With a mean-field microkinetic model on optB88-vdW//rev-vdW-DF2 (worse than guessing on published processes), we obtain for thermal ALD of Ru on Ru(0001) from Ru(dmpd)2, then O2, then NH3 (doses: 10 Pa for 2 s then 100 Pa for 10 s then 100 Pa for 10 s, with 5 s purges, dmpd: 2,4-dimethylpentadienyl) (remark: this model missed its lab check; the model has no sink for the precursor's carbon, so any that stays limits growth; self-limited growth) a net Ru growth per cycle at 300 °C of 1.4 atoms/nm² and a net Ru growth per cycle at 400 °C of 1.6 atoms/nm².
With a mean-field microkinetic model on r2SCAN+rVV10//rev-vdW-DF2 (worse than guessing on published processes), we obtain for thermal ALD growth of RuSi by alternating exposure of Ru/Si-terminated CsCl-type RuSi(110) to RuCl₄ and then Si₃H₈ (doses: 10 Pa for 2 s then 100 Pa for 10 s, with 5 s purges) (remark: this model missed its lab check; growth from the precursor alone may be false; some by-products' volatility is assumed; the precursor may be bound too weakly, as this method favours another spin; self-limited growth, off the film's composition; the amount may depend on the film's assumed reach; the outcome rests on a by-product's vapour pressure, which is very unsure) a net Ru growth per cycle at 400 °C of 25 atoms/nm² and a net Si growth per cycle at 400 °C of 38 atoms/nm².